Computed values

According to MS0, a neutral Li interstitial in HfVBr6 (space group P-31m) (24-atom cell, from the pure elements) (remark: doubtful: it includes the strain energy of another functional's geometry) has a ΔEf of -1.21 eV. According to r2SCAN, a two-dimensional structure of F2 O1 Pt1 (space group No. 29) (1 layer) has an electron effective mass of 1.76 m_0. At the r²SCAN+D3(BJ) level, Cu_Y^0 in Cu1 Pt2 Y1 (space group No. 123) (32-atom cell, from the pure elements) (remark: doubtful) shows a ΔEf of 2.98 eV. At the r²SCAN+rVV10 level, Ti substituting for Y in YScO4 (space group Cm) (25% Ti) shows a total magnetic moment per cell of 1 μ_B and a maximum site-projected spin moment of 0.228 μ_B. According to MACE-MPA-0 (machine-learned potential), Cu substituting for Ru in SrRuIr2Ga4 (space group R-3m) (1 in 4) has a substitutional energy of 0.36 eV. At the r2SCAN level, Va_Ge^0 (next to 4 Sn) in ordered Sn0.375Ge0.625 (space group No. 115) (32-atom cell) shows an average DOS within approximately ±0.4 eV of the Fermi level of 0.213 states/eV per atom. At the OFR2 level, the (101) surface of Sc4WRu5 (space group P4/mmm) (12.3 Å film) shows an average DOS within approximately ±0.2 eV of the Fermi level of 0.708 states/eV per atom. According to r2SCAN, a neutral O vacancy (4-fold site) in SrNbO3 (space group I4/mcm) (40-atom cell, from the pure elements) has a ΔEf of 6.42 eV.